compound & space group & theory & remark & formation enthalpy [eV/atom] \\
\hline
Bi2Ge3O9 & P63/m & HSE06 & doubtful: it includes the strain energy of another functional's geometry & -1.53 \\